DFT results

orthorhombic Ni₃Pt₃Ti₂ (Pmmm, no. 47), titanium-site hafnium, substituted fraction x = 1/8; HSE06; density of states N(E) averaged over approximately EF ± 0.4 eV 0.276 states/eV per atom
Cd3ZnS2Te2 (P3m1), neutral Cd vacancy (site 3 of 3), 32-atom cell, from the pure elements; PBEsol (remark: doubtful); formation energy E_f 2.47 eV
Rb2MgZn2Se4 (C2/m), (010) surface, 4.0 Å film; HSE06; ionization potential 5.32 eV
tetragonal Pd₃ScYMg (I4/mmm, no. 139); HSE06; density of states N(E) averaged over approximately EF ± 0.4 eV 0.408 states/eV per atom; shear modulus (VRH average) 34.26 GPa; VRH Young's modulus 92.08 GPa; Voigt-Reuss-Hill Poisson ratio ν_VRH 0.344; speed of sound (longitudinal, polycrystalline) 4.505 km s⁻¹; aggregate shear-wave velocity VS 2.196 km s⁻¹